[rev-vdW-DF2] α-cristobalite SiO2(101) with 4.9 single silanols per nm², band of the Si-O stretch of OH bonded to Si (mixed with the motion of the slab's own bonds; 2 modes per cell) at the reacting site after the step O-H* + SiH2I2 → O-SiH2I* + HI, 1.6 nm² cell (remark: such values missed their lab check in r2SCAN+rVV10; the product may have lower forms): mean harmonic wavenumber weighted by IR intensity = 922 1/cm
[r²SCAN+rVV10] Si(001)-(2×1):Cl surface (termination intact outside the sites involved), band of the Si-H stretch of SiH bonded to two Cl and Si (one mode per cell) at the reacting site after the step SiHCl3(g) → SiHCl2* + Cl* (at the two atoms of one dimer (bare Si and bare Si)), in-plane cell area of 2.4 nm² (remark: the product may have lower forms): harmonic vibrational wavenumber ν̃ = 2236 1/cm, fundamental frequency in the Morse oscillator model = 2157 1/cm, harmonic wavenumber ν̃ of the deuterated analogue (D instead of H) = 1608 1/cm
[rev-vdW-DF2] pristine (0001) face of beta-Si3N4, band of the C-C stretch of CH3 bonded to C (mixed with the N-C stretch of CH2 bonded to C and N; the 3rd highest in wavenumber of 3 such; one mode per cell) at the reacting site after the step Hf(NEtMe)4 → Hf(NEtMe)3* + NEtMe*, in-plane cell area of 1.5 nm² (remark: such values missed their lab check in r2SCAN+rVV10; the product may have lower forms): harmonic vibrational wavenumber ν̃ = 891 1/cm
[r²SCAN+rVV10] hydroxylated m-HfO2(-111) (2.3 terminal OH and 2.3 μ-OH per nm²), gain peak (mostly the scissor of CH2 bonded to two C) in the infrared difference spectrum (after less before, reacting groups only, field normal to the surface, 20 cm-1 line width) of the step O-H* + Ru(EtCp)(dmpd) → O-Ru(EtCp)* + Hdmpd (dmpd = 2,4-dimethylpentadienyl), in-plane cell area of 1.3 nm² (remark: such values missed their lab check in r2SCAN+rVV10; the product may have lower forms): harmonic vibrational wavenumber ν̃ = 1454 1/cm
[DFT-r2SCAN] GaN (gallium nitride), defect pair of a F atom occupying a N lattice site and a Li atom occupying a Ga lattice site, charge 0, Cs symmetry, local vibrational mode: the highest of 6, mostly of atoms other than the defect's Li and F (remark: may lie within the host's longitudinal optical band): ω_harm = 759 1/cm, harmonic mode frequency ω (72-site supercell, Brillouin zone sampled at one point) = 768 1/cm